With r2SCAN, we obtain for Mg6Zn5In (space group P2/m) a real part ε_1 of the complex permittivity for 633 nm light of -22 and an Im(ε) at 633 nm of 10. Calculations on Sc2 Si2 W1 (space group P4/mbm) with r2SCAN yield a V_zz(Sc) of -1.87 ×10²¹ V/m², a Sc-site field-gradient asymmetry parameter of 0.23, an abs(C_Q) for Sc of 9.95 MHz, a maximum scandium nuclear quadrupole resonance (NQR) frequency of 2.12 MHz, a V_zz(W) of 33.3 ×10²¹ V/m² and a W-site field-gradient asymmetry parameter of 0.00. Calculations on Ag3 Na2 O6 Os1 (space group C2/m) with r2SCAN yield a formation energy of -0.97 eV/atom. Calculations on Mg1 Te1 (space group P63/m) with r2SCAN+SOC yield a SOC-induced valence-band spin splitting of 0.00 meV, a valence-band spin-splitting coefficient α of 0.00 eV Å, a spin splitting of the conduction band of 0.00 meV and a spin-splitting parameter α of the conduction band of 0.00 eV Å.